With r2SCAN + SOC, we obtain for SrZn2 (Imma) (r2SCAN structure, axes a < c < b) a mean Fermi velocity of 5.62 ×10⁵ m/s. Calculations on O at the Σ9 (221)[1-10] symmetric tilt grain boundary in fcc Cu (most stable interstitial site, one solute atom per 0.77 nm²) with r²SCAN (remark: this method missed its lab check) yield a segregation energy from an interstitial site in bulk Cu (negative if bound) of -0.91 eV. With GGA-PBEsol, we obtain for the band of the Mo-Cl stretch of Cl bonded to Mo and Ru (mixed with the Ru-Cl stretch of Cl bonded to Mo and Ru; one mode per cell) at the reacting site after the step MoO2Cl2 → MoOCl2* + O* on bare ruthenium (0001) substrate (computational cell 1.0 nm² in area) (remark: such values missed their lab check in r2SCAN+rVV10; the product may have lower forms) a harmonic wavenumber of 321 cm-1. With r2SCAN+rVV10, we obtain for the etch step (*CH2)(*O)2SiF + H2O(g) → (*CH2)(*O)SiF(OH) + *OH (H2O breaking the Si-O back bond; CH2 in place of one of the site's O neighbours) on α-cristobalite SiO$_2$ cut along the (101) plane and hydroxylated to 4.9 Q³ Si–OH groups per nm² (simulation box with 1.63 nm² in-plane area) (remark: charges from the smooth valence density) a total Bader charge of the atoms that came from the gas (at the transition state) of -0.05 e and a total Bader charge of the atoms that came from the gas (with the products adsorbed) of -0.11 e. With r2SCAN with semicore states, we obtain for an O atom (bonded to 1 In, 2 Ga and 1 Zn at 1.98 to 2.16 Å) in amorphous InGaZnO4 (cooled at 270 K/ps) (defect-free, quenched sample 6) (remark: such values missed their lab check; a learned potential made the glass; the sign means little, as η is near 1) a quadrupole coupling C_Q of ¹⁷O of 3.84 MHz. With detailed balance with unit sticking on r2SCAN+rVV10//rev-vdW-DF2, we obtain for cyclic CH(SiI$_3$)CHCHCHCH adsorbed on the Si-terminated (10$\bar{1}$1) surface of hexagonal MoSi$_2$ (remark: the same calculation in rev-vdW-DF2 missed its lab check on binding energies) a log10 of the desorption rate constant in s⁻¹ (200 °C) of 1.5, a log10 of the desorption rate constant in s⁻¹ (300 °C) of 4.7 and a log10 of the desorption rate constant in s⁻¹ (400 °C) of 6.9. With PBEsol ΔSCF on HSE06 geometries, we obtain for an O atom (bonded to 2 Si at 1.60 Å with an angle of 144°; 6.0 Å into the amorphous SiO2 from the interface) in a stack of SiO2 on relaxed Si0.75Ge0.25(001) (remark: atoms' shifts narrowly missed their lab check; one small model of the interface; the alloy is an ordered stand-in) a core-level O 1s binding-energy shift (relative to the mean line inside the amorphous SiO2) of -0.05 eV, an initial-state part of the O 1s shift (relative to the mean line inside the amorphous SiO2) of -0.17 eV and a final-state (screening) part of the O 1s shift (relative to the mean line inside the amorphous SiO2) of 0.12 eV. Calculations on an isolated pair of neutral C and Nb atoms (lowest electronic state found, positive if the Nb end is positive) with scalar-relativistic r2SCAN yield a dipole moment (0.9 Å apart) of 2.78 D, a dipole moment (1 Å apart) of 1.96 D, a dipole moment (1.1 Å apart) of 3.01 D, a dipole moment (1.2 Å apart) of 3.78 D, a dipole moment (1.3 Å apart) of 4.46 D and a dipole moment (1.4 Å apart) of 5.02 D.